DFT results

Task: estimate the r2SCAN result for AgBi₃O₆ (space group P2/m, No. 10).
Answer: hole effective mass at 6° from the normal to the bc plane 1.4 mₑ, hole effective mass along [010] 9.6 mₑ and m* of holes at 6° from the c-axis 10 mₑ

Task: estimate the r2SCAN result for Pd₈ZnIn₂ (space group C2/m, No. 12).
Answer: EFG Vzz (Zn) -1.57 ×10²¹ V/m², electric field gradient asymmetry η at the zinc nucleus 0.80, Zn NQCC (absolute value) 4.64 MHz, highest zero-field quadrupole resonance frequency of the Zn nuclei 1.27 MHz, EFG Vzz (In) -4.85 ×10²¹ V/m² and electric field gradient asymmetry η at the indium nucleus 0.40

Q: What does r2SCAN give for Ta₂Zn₃Al (space group P6₃/mmc, No. 194)?
A: The average volume per atom is 15 A^3/atom.

Q: What does r2SCAN give for BaSb₂B₂O₇ (space group R32, No. 155)?
A: The electron DOS mass mde is 3.0 mₑ, the effective density of states in the conduction band at 300 K is 1.3e+20 cm⁻³, the E_CB2 − E_CB1 is 2.61 eV, the hole effective mass mp* is 1.3 mₑ, the m*_DOS,h is 1.3 mₑ and the Nv at 300 K is 3.5e+19 cm⁻³.

Q: What does r2SCAN give for ScNiGe₂ (space group Immm, No. 71)?
A: The average volume per atom is 16 A^3/atom.

Q: What does r2SCAN give for Ce₂O₂S (space group P3̄m1, No. 164)?
A: The magnetic polarization J is 0.25 T.

Task: estimate the r2SCAN result for MgNb₂Rh₃Sb₃ (space group Cc, No. 9).
Answer: Sb 5p electron count per atom (filled states) 3.7 and DOS-weighted average of E − E_VBM over occupied Sb 5p states -3.40 eV

Q: What does r2SCAN give for Sc₈IrAg₂ (space group C2/m, No. 12)?
A: The partial DOS of Sc 3d states at EF per eV and Sc atom is 0.48, the partial DOS of Ir 5d states at EF per eV and Ir atom is 0.11 and the partial DOS of Ag 4d states at EF per eV and Ag atom is 0.038.

Q: What does HSE06 give for Fr₂AgIrF₆ (space group Fm3̄m, No. 225)?
A: The calculated direct band gap is 3.52 eV, the calculated energy gap including spin-orbit interaction is 3.18 eV and the calculated minimum direct band gap with spin-orbit coupling is 3.18 eV.

Q: What does r2SCAN+U give for LiVO(PO₄) (space group Pnma, No. 62)?
A: The largest sphere-integrated spin magnetic moment is 0.73 Bohr magnetons and the ΔE (lowest non-altermagnetic order minus lowest altermagnetic order) is -3.5 meV per magnetic atom.

Task: estimate the r2SCAN+rVV10 result for Ba₄AsOTe (space group Cmcm, No. 63).
Answer: real part of the relative permittivity at 633 nm 6.2 and imaginary relative permittivity (2nk) at 633 nm 0.88

Task: estimate the r2SCAN shifted to the HSE06 gap result for RaMg₂H₆ (space group P4/mmm, No. 123).
Answer: refractive index extrapolated to infinite wavelength 1.86, ε_inf 3.48, n(589 nm) 1.92, double refraction at long wavelengths 0.037, 589 nm birefringence 0.043 and Abbe number Vd 22

Task: estimate the r2SCAN+rVV10 shifted to the HSE06 gap result for Na4CP2O7·2H2O (space group P-4).
Answer: refractive index extrapolated to infinite wavelength 1.55, ε_inf 2.41, n(589 nm) 1.57, double refraction at long wavelengths 0.044, 589 nm birefringence 0.046 and Abbe number Vd 49

Q: What does r2SCAN+U give for UNp₂O₆ (space group Immm, No. 71)?
A: The Np 5f electron count per atom (filled states) is 3.7, the DOS-weighted average of E − E_VBM over occupied Np 5f states is -1.81 eV, the O 2p electron count per atom (filled states) is 4.7 and the DOS-weighted average of E − E_VBM over occupied O 2p states is -4.14 eV.

Q: What does r2SCAN give for Zr2Ni2InBi (space group I-42d)?
A: The average volume per atom is 20 A^3/atom.

Task: estimate the r2SCAN result for AuPF₆ (space group Fm3̄m, No. 225).
Answer: hydrostatic pressure coefficient of the energy gap -42.1 meV/GPa, calculated derivative of the band gap with respect to ln V 1.32 eV, calculated dE_g^dir/d ln V 1.31 eV and hydrostatic bulk modulus 31.3 GPa